Calculated properties

Formula  Symmetry  Functional  σ_SH (r2SCAN) [ħ/e S/cm]  Collinear spin Hall conductivity from r2SCAN with spins parallel to the spin current [ħ/e S/cm]
Pd2PtH2  #44  r²SCAN, intrinsic part, bands filled at 300 K  551  280